{"formula": "hafnium disilicide", "sg": "#63", "case": "freestanding 1.82-nm-thick (001)-oriented thin film, 10-layer slab", "xc": "RPBE on rescaled r²SCAN geometries", "remark": "this method missed its lab check on elements' work functions", "WF [eV]": 4.18}
{"formula": "hydrolysis of the Si-Si bond in SiF3-SiH2SiH3 (a cluster model of silicon) in aqueous solution", "case": "+3 explicit H2O, pure H2O, associative", "xc": "PBE0-D3(BJ)/SMD//B3LYP-D4", "remark": "this method missed its lab check", "relative Gibbs energy of the pre-reactive complex (25 °C, separated reactants as zero) [kJ mol⁻¹]": 23.1, "free energy of TS1 (Si–O formation with H transfer) relative to the isolated reactants at 25 °C [kJ mol⁻¹]": 51.1, "ΔG(INT) vs. separated reactants (adduct, 25 °C) [kJ mol⁻¹]": 5.8, "Gibbs energy at 25 °C of the second activated complex (Si–Si bond scission and 3 hydrogen transfers) taking the separated reactants as zero [kJ mol⁻¹]": 83.6, "ΔG_PC relative to isolated reactants (T = 25 °C) [kJ mol⁻¹]": -71.3}
{"formula": "reaction Al(N(CH3)2)(EtCp)* → Al(N(CH3)2)* + (EtCp)* on Al-terminated NiAl(100)", "xc": "r²SCAN+rVV10//rev-vdW-DF2", "remark": "this method puts whole depositions too far uphill; an adsorbate's ring lies on the surface, and has nearly left its metal", "surface reaction energy ΔE, each adsorbate in its own cell [eV]": -0.54}
{"formula": "Ga vacancy near the interface of SiO2 on polar GaN", "case": "3.9 Å inside GaN from its N-polar (000-1) interface with SiO2 (interface 2), bonded to 4 N", "xc": "HISS", "remark": "one site in one model; the same calculation in HSE06 missed its lab check", "effective electron correlation energy, U_eff, of the defect in charge state -1 [eV]": 0.51}
{"formula": "rhenium", "sg": "#194", "case": "freestanding [2-1-10]-oriented nanowire, 0.97 nm in diameter,, 14-atom repeat unit", "xc": "RPBE on rescaled r²SCAN geometries", "remark": "not checked against measurements", "energy per atom relative to the bulk crystal at 0 K [eV atom⁻¹]": 1.160, "excess energy per unit nominal surface area at 0 K [J m-2]": 3.03}
{"formula": "decomposition of MoO2Br2* to MoO2Br* + Br* over silicon-terminated tetragonal MoSi2(112) with preadsorbed molybdenum (19.4 atoms/nm²)", "case": "slab area 1.24 × 10⁻¹⁴ cm² per cell", "xc": "RPBE//rev-vdW-DF2", "remark": "the surface itself rearranges; an adsorbed state may be short-lived; it may split as it lands; the layer rearranges into a lower form than its reference; only an estimate, as no saddle converged", "activation energy (E_a) relative to the adsorbed reactant state [eV]": 0.06}
{"formula": "amorphous In-Ga-Zn-O (In:Ga:Zn = 2:1:2)", "case": "O atom (neighbours Ga at 1.91 Å (which has 4 O), In at 2.20 Å (5 O), In at 2.30 Å (6 O), In at 2.50 Å (6 O); 2.46 Å from the defect) at an O vacancy holding one H (charge +1; as H on metal; the missing O was bonded to 2 In and 1 Ga; nearest metals In at 2.0 Å, Ga at 2.0 Å, In at 2.1 Å, Ga at 3.2 Å and Zn at 3.6 Å)", "xc": "HSE06 ΔSCF on r²SCAN geometries", "remark": "not checked against measurements; a learned potential made the glass; includes a lasting rearrangement of the glass; without the cell's charged background, about 0.2 eV higher per unit of positive charge", "O 1s binding energy relative to the average for oxygen in the defect-free film [eV]": -0.08}
{"formula": "niobium (110) surface, bare before adsorption, with 6.5 × 10¹⁴ I atoms/cm² adsorbed", "case": "removal of one surface atom as NbI3(g), periodic surface cell, 0.92 nm² in area", "xc": "rev-vdW-DF2//r²SCAN+rVV10", "remark": "not checked against measurements; an upper bound", "energy of removal at the most favourable site found, using surface ligands where any are needed [eV]": 8.37}
{"formula": "hydroxylated monoclinic ZrO2(-111) surface (4.5 bridging OH/nm²)", "case": "surface Zr atom (bonded to 6 O, and to O of the adsorbate; 1.6 Å below the adsorbate-free surface's top heavy atom) beside intact adsorbed N2O, adsorption density 0.75 nm⁻²", "xc": "r²SCAN ΔSCF on r²SCAN+rVV10 geometries", "remark": "its lab check passed, but had no case like this; less sure for a transition metal in a compound", "Zr 3d5/2 core-level shift with respect to the substrate line [eV]": -0.18, "Zr 3d5/2 core-level shift excluding final-state screening, relative to the same line of the substrate [eV]": -0.30, "screening component of the substrate-referenced zirconium 3d5/2 binding-energy shift [eV]": 0.12}
{"formula": "the reaction CHCHCCHCO* → CHCHCCHC* + O* on Ir(100)", "xc": "r²SCAN+rVV10//rev-vdW-DF2", "remark": "not checked against measurements", "surface reaction energy ΔE, each adsorbate in its own cell [eV]": 0.11}
{"formula": "α-In2Se3-type AlGaSe2Te monolayer, atomic planes Se/Al/Te/Ga/Se from bottom to top", "case": "reversed form (fourfold metal above) on the polar form's lattice, polar form being the one with its fourfold metal below", "xc": "DFT (LDA)", "remark": "not checked against measurements; the polar form is unstable", "absolute VBM position (referenced to the vacuum above) [eV]": -4.229, "conduction band edge with respect to the vacuum level above the slab [eV]": -4.197}
{"formula": "reaction MoCp(CO)2(NO)* + O* → Mo(CO)2(NO)* + cyclo[CH(O)CHCHCHCH]* on Mo(321) precovered with 10.8 O per nm²", "case": "slab area 1.67 × 10⁻¹⁴ cm² per cell", "xc": "optB88-vdW//rev-vdW-DF2", "remark": "the same calculation in rev-vdW-DF2 missed its lab check on clean surfaces' barriers; the surface itself rearranges; the layer rearranges into a higher form than its reference, and a lower one may exist; only an estimate, as no saddle converged; the clean surface's cell may differ in width; the clean surface's value is doubtful", "transition-state energy relative to that on the clean surface, both referenced to the gas phase [eV]": 2.98}
{"formula": "Co", "sg": "P63/mmc", "case": "in tension along [0001], other stresses relaxed", "xc": "DFT-PBEsol", "remark": "past the first instability in PBEsol", "stored elastic energy at 27.5% elongation [meV atom⁻¹]": 514.7, "stored elastic energy at 30% elongation [meV atom⁻¹]": 576.2, "stored elastic energy at 32.5% elongation [meV atom⁻¹]": 637.0, "stored elastic energy at 35% elongation [meV atom⁻¹]": 696.8}
{"formula": "Al2SiO5 with an amorphous structure", "case": "one Ne atom, at one cell's bottleneck, in a ring of 4 Al, 2 Si and 6 O atoms, centred 1.43 Å from the nearest atom of the undisturbed glass, closest contact Ne to O 2.23 Å", "xc": "rev-vdW-DF2 on r²SCAN+rVV10 geometries", "remark": "not checked against measurements; a learned potential made the glass; counted from a lower form of the glass", "bottleneck energy of the easiest diffusion path through the glass, relative to the most stable site [eV]": 1.98}
{"formula": "interstitial O in amorphous In-Ga-Zn oxide (In:Ga:Zn = 3:2:1)", "case": "at a site where it rests at charge 0 as a peroxide ion, with O bonded to Ga at 1.89 Å, Ga at 2.06 Å, and O bonded to Ga at 2.08 Å, In at 2.15 Å, In at 2.34 Å", "xc": "HSE06 (relaxed in HSE06)", "remark": "a learned potential made the glass; not checked against measurements, and a related check on crystals missed; the RPA puts such levels lower in energy; one site in one model", "(0/−2) CTL below the CBM [eV]": 0.93}
{"formula": "amorphous In-Ga-Zn-O (In:Ga:Zn = 1:4:1)", "case": "Zn atom (bonded to 5 O; 3.35 Å from the defect) at interstitial H (charge -1; as H on metal; nearest metals Ga at 1.6 Å, Ga at 1.6 Å, Ga at 2.5 Å, Ga at 3.1 Å and Ga at 3.3 Å)", "xc": "HSE06 on r²SCAN geometries", "remark": "such values missed their lab check; a learned potential made the glass; usually not the lowest form at this charge; includes a lasting rearrangement of the glass; the sign means little, as η is near 1", "zinc-67 quadrupolar coupling C_Q [MHz]": -14.3}
{"formula": "hydroxylated monoclinic HfO2(-111), with 2.3 terminal OH and 2.3 bridging OH per nm²", "case": "band of the Hf-F stretch of F bonded to Hf and Mo (the higher in wavenumber of 2 such; 2 modes per cell) at the reacting site before the step O-MoF5* + H2O → O-MoF4(OH)* + HF (earlier: MoF6 binds at O-H and loses F as HF), 1.3 nm² cell", "xc": "r²SCAN+rVV10", "remark": "such values missed their lab check in r2SCAN+rVV10; other bonds also changed, which the equation doesn't show; less sure, as it couples to atoms that were held", "minimum harmonic wavenumber among the band's modes [1/cm]": 465, "max. harmonic freq. in the band [1/cm]": 476, "harmonic vibrational frequency for an electric field normal to the surface [1/cm]": 476, "harmonic vibrational frequency (E ∥ surface) [1/cm]": 468}
{"formula": "InGaZnO4 in a low-density amorphous state at 5.53 g/cm³", "case": "Ga atom (bonded to 4 O; to 5 O without the defect; 2.46 Å from the defect) at an O vacancy with one H 4.3 Å away (charge +1; as H on metal; the missing O was bonded to 3 Ga and 1 Zn; the metals nearest to the vacant site are Ga at 2.1 Å, Zn at 2.2 Å, Ga at 2.4 Å, Ga at 2.5 Å and Ga at 3.1 Å)", "xc": "LAK on r²SCAN geometries", "remark": "such values missed their lab check; a learned potential made the glass; the structure isn't a minimum in HSE06", "⁷¹Ga quadrupolar coupling constant C_Q [MHz]": 12.3}
{"formula": "clean AlN(10-10)", "case": "ordered monolayer of the amine C4H11N (R-NH2 → RNH2*, R = butyl)", "xc": "r²SCAN+rVV10 on rev-vdW-DF2 geometries", "remark": "not checked against measurements; a small difference, which magnifies errors; at one density or more, protons moved, so the layer isn't quite the equation's product", "reaction energy ΔE_r per molecule inserted into the monolayer (from 2.59 to 3.24 molecules/nm², negative if downhill) [eV]": -2.4, "reaction energy ΔE_r per molecule inserted into the monolayer (from 3.24 to 4.32 molecules/nm², negative if downhill) [eV]": -2.6}
{"formula": "zinc-blende InP", "sg": "F-43m", "case": "Ge on P's site, charge 0, spin 1/2, about C1 symmetry, nucleus: Ge with 4 In at 2.57 to 2.70 Å, part of the defect and with the most spin", "xc": "r²SCAN on HSE06 geometries", "remark": "sensitive to the k-mesh", "Voronoi atomic spin population ρ [electrons]": 0.270}
{"formula": "the aqueous conversion of [Cu(C5H8NO2)(H2O)4]⁺ (octahedral, doublet, ligand bound by 1 amine N and 1 carboxyl O) to [Cu(C5H8NO2)(H2O)2]⁺ (square planar, doublet, ligand bound by 1 amine N and 1 carboxyl O)", "case": "balanced by liquid water; ligand, in any protonation state: L-prolinate", "xc": "LC-ωPBE-D3(BJ)/SMD//B3LYP-D4 with no outer waters", "remark": "not checked against measurements", "ΔG° at 25 °C [kJ mol⁻¹]": -3.4}
{"formula": "low-cristobalite SiO2(101) (single-silanol coverage: 4.9 nm⁻²)", "case": "band of the O-H stretch of weakly hydrogen-bonded OH bonded to Si (the higher in wavenumber of 2 such; 2 modes per cell) at the reacting site before the step O-H* + Mo(NtBu)2(NMe2)2 → O-Mo(NtBu)2(NMe2)* + HNMe2, computational cell 1.6 nm² in area", "xc": "r²SCAN+rVV10", "remark": "not checked against measurements", "surface-normal component of the infrared intensity per cell [km/mol]": 7.8}
{"formula": "Hf(N(CH3)2)(NH2)Cp adsorbed on Hf/N-terminated HfN(100)", "xc": "rev-vdW-DF2", "remark": "this method missed its lab check", "formation energy relative to Hf(s), CH4(g), NH3(g) and H2(g) [eV]": 3.01}
{"formula": "H/Ge(111) surface, H-covered everywhere but the reaction site", "case": "reaction Br* + H* → HBr(g) (recombinative desorption) at two neighbouring top atoms (Ge-Br and Sn-H), slab model with a 1.25 nm² lateral cell", "xc": "HSE06-D3(BJ)//r²SCAN+rVV10", "remark": "not checked against measurements", "overall reaction energy, products separated [eV]": 2.25}